HSE06 hybrid DFT predicts that Ca2CrMoO8 (I-4m2) (remark: doubtful: it includes the strain energy of another functional's geometry) has an energy of mixing from CaCrO4 and CaMoO4 in the I41/amd structure of -0.520 meV/atom.